compound  space group  theory  result
beta-Sr2CrO4  #33  r2SCAN+U  average Bader charge of Sr 1.62 e; average Bader charge of Cr 1.92 e; average Bader charge of O -1.29 e
Y8BTe3Se3  #166  r2SCAN+rVV10  average Bader charge of Y 1.58 e; average Bader charge of B -2.62 e; average Bader charge of Te -1.57 e; average Bader charge of Se -1.77 e
monoclinic Ni3Se4  -  r2SCAN  average Bader charge of Ni 0.54 e; average Bader charge of Se -0.41 e
chalcopyrite NaPN2  #122  r2SCAN  average Bader charge of Na 0.85 e; average Bader charge of P 3.61 e; average Bader charge of N -2.23 e